Simulation summary

Calculations on In4Ga2P3As3 [Cm] with GGA-PBE yield an electron band mass of 0.04 m₀.